Calculated properties

At the HSE06-D3//r2SCAN+rVV10 level, HfF4 adsorbed on Si(100)-(2×1), with one Cl on each dimer atom (coverage 0.85 per nm², reacted: HfF4Cl (with Cl from the surface, on Si)) (remark: not checked against measurements; other products may be lower) shows an energy of reactive adsorption from the gas phase, negative for exothermic adsorption of -0.63 eV.